DFT results

diamond-cubic Ge (Fd-3m), substitutional oxygen impurity (O_Ge), at the measured lattice, charge -2, atom: Ge with 4 Ge at 2.48 to 3.19 Å and 1 O at 3.01 Å, 2.0 Å from the defect; DFT (r2SCAN); QTAIM atomic charge of Ge in the ground state: 0.08 e; Bader charge difference Δq of Ge (defective minus pristine crystal): 0.08 e